First-principles data

a-In–Ga–Zn–O with cation ratio In:Ga:Zn = 1:1:2, O atom (bonded to 1 In, 2 Ga and 1 Zn; 3.16 Å from the defect) at interstitial H (charge -1; as a hydroxyl; nearest metals Zn at 2.5 Å, Ga at 2.5 Å, Zn at 2.6 Å, Ga at 2.7 Å and Zn at 2.8 Å); LAK on r2SCAN geometries (remark: such values missed their lab check; a learned potential made the glass; metals trap two of the electrons, and in HSE06 such forms are almost never as stable as charge +1; includes a lasting rearrangement of the glass); quadrupole coupling C_Q of ¹⁷O: -2.54 MHz
amorphous In-Ga mixed oxide with a molar In-to-Ga ratio of 2:1, O atom (bonded to 2 In and 2 Ga; 3.43 Å from the defect) at an O vacancy (charge +2; the missing O was bonded to 2 In and 1 Ga; nearest metals In at 2.2 Å, In at 2.2 Å, Ga at 2.9 Å, In at 3.1 Å and Ga at 3.2 Å); r2SCAN (remark: not checked against measurements; a learned potential made the glass; without the cell's charged background, about 0.2 eV higher per unit of positive charge; with the core hole its sign may differ); initial-state O 1s binding-energy shift (relative to its element's mean in the defect-free film): 0.08 eV; initial-state O 1s binding-energy shift (relative to the same atom without the defect): 0.03 eV
zinc-blende cadmium telluride, H-vacancy pair (Hᵢ–V(Cd)), charge +1, Cs symmetry, local vibrational mode: the 3rd highest of 3 found about its light atoms, a bend or wag of H across its bond to Te; RPBE at r2SCAN's lattice; harmonic wavenumber (64-site cell, one k-point): 366 cm-1
MoN in Pnma, Ga on N's site, rich limits set by the pure elements or spontaneous vacancies, ignoring other compounds; PBEsol on r2SCAN geometries (remark: not checked against measurements; the perfect host can distort, which makes this less sure); solution energy (Mo-rich, Ga from bulk Ga): 4.11 eV; solution energy (N-rich, Ga from bulk Ga): 5.18 eV
TaN in P-6m2, Mn migration by the vacancy mechanism, on N's site, paired with a vacancy of N, rich limits set by the pure elements or spontaneous vacancies, ignoring other compounds; RPBE on r2SCAN geometries (remark: the same calculation in r2SCAN missed its lab check; diffusion in real samples may be far faster); activation energy of diffusion with equilibrium vacancies (Ta-rich): 5.09 eV; activation energy of diffusion with equilibrium vacancies (N-rich): 6.97 eV
CoSi2 in Fm-3m, He trapped at a vacancy of Co, He next to 8 Si and 5 Co, including the vacancy's formation, He taken from He gas, removed Co referred to the pure element; r2SCAN (remark: not checked against measurements; a site further from the vacancy may bind it more); solution energy (without zero-point energy): 4.18 eV; solution energy (with zero-point energy): 4.31 eV
cubic diamond (carbon), interstitial N (Nᵢ), charge -1, C2v symmetry, local vibrational mode: the highest of 2, mainly a stretch of C-N; PBEsol at r2SCAN's lattice; harmonic wavenumber: 1839 cm-1
the gas-phase insertion SiF4 + GeH2 → GeH2FSiF3; transition-state theory with Eckart tunneling on r2SCAN-D4//ωB97X-D3(BJ) (remark: the same calculation in ωB97M-V missed its lab check on rates; may be far slower at low pressure); log10 of the rate constant in cm³ molecule⁻¹ s⁻¹ (100 °C, high-pressure limit): -16.8; log10 of the rate constant in cm³ molecule⁻¹ s⁻¹ (200 °C, high-pressure limit): -16.0; log10 of the rate constant in cm³ molecule⁻¹ s⁻¹ (300 °C, high-pressure limit): -15.4; log10 of the rate constant in cm³ molecule⁻¹ s⁻¹ (400 °C, high-pressure limit): -14.9
triclinic ordered GeSe₀.₇₅S₀.₂₅ in #2, Pd-on-Ge substitution (PdGe), ordered alloy, 2i site coordinated by 1 S and 2 Se, mean distance 2.53 Å; HSE06 (remark: less sure for a partly filled d or f shell); transition level above valence band (0/-1): 0.57 eV; transition level below conduction band (0/-1): 0.90 eV; transition level above valence band (-1/-2): 0.85 eV; transition level below conduction band (-1/-2): 0.62 eV
β-Si3N4(0001) with 6.0 NH2 and 6.0 NH per nm², reaction N-H* + GeH4 → N-GeH3* + H2 (first ligand exchange), 1.50 nm² cell; HSE06-D3(BJ)//r2SCAN+rVV10 with a ωB97M-V cluster correction (remark: r2SCAN+rVV10 missed its lab check on barriers); activation barrier (from the adsorbed state): 2.00 eV; transition-state energy (relative to the separated reactants): 1.72 eV; reverse barrier (from the adsorbed products): 1.85 eV; overall barrier (largest rise from any state to a later one, desorption included): 2.00 eV
zincite (zinc oxide), S-N pair (SO–NO), charge 0, spin 1/2, about Cs symmetry, nucleus: S with 4 Zn at 2.25 to 2.29 Å, part of the defect, 3.15 Å from the atom with the most spin; HSE06 (remark: the isotropic part lacks core polarization); principal ³³S hyperfine value (smallest in size): 8.17 MHz; principal ³³S hyperfine value (middle in size): 8.28 MHz; principal ³³S hyperfine value (largest in size): 44.8 MHz
2×1-reconstructed Ge(001), otherwise H-terminated, reaction Ge2H6(g) → Ge2H5* + H* (dissociative adsorption; Ge2H5 goes to the Ge atom and H to the Sn atom) at the two atoms of one dimer (bare Ge and bare Sn), 2.56 nm² supercell; r2SCAN+rVV10; length of the new Ge-Ge bond in the product: 2.43 Å; length of the new H-Sn bond in the product: 1.72 Å
an SnS-type monolayer of PbSnSSe (Sn and Se above, Pb and S below), relaxed from a polar start; r2SCAN+rVV10 (remark: not checked against measurements); lattice constant along the armchair axis: 4.283 Å; lattice constant along the zigzag axis: 4.217 Å; thickness between its outer atomic planes: 2.85 Å; polar displacement of the metals along the armchair axis: 0.185 Å; in-plane 2D polarization: 159 pC/m; electrostatic potential step (vacuum above minus below): -0.791 V
wurtzite AlN in P63mc, Be on Al's site next to Mg on Al's site, charge 0, spin 1, about C1 symmetry, nucleus: Al with 4 N at 1.83 to 1.89 Å, 1.89 Å from the atom with the most spin; HSE06 (remark: the sign means little, as η is near 1); quadrupole coupling eQVzz/h of ²⁷Al: 5.21 MHz; field-gradient asymmetry η: 0.91
MeCp adsorbed on Rh(100); rev-vdW-DF2; shortest bond from adsorbate C to surface Rh: 2.13 Å; longest C-C bond length within the adsorbate: 1.51 Å
4H-silicon carbide, Pt-on-C substitution (PtC), 4H polytype, quasicubic carbon site, +2 charge state; HSE06 (partly with r2SCAN force constants) + T-matrix (remark: not checked against measurements; the defect's scattering is probably a little low; a charged defect's resonance can depend on the cell's size; from a small supercell, whose images affect the defect strongly); lowest resonant phonon-scattering frequency (sharp or broad, from the scattering phase shifts): 2.5 THz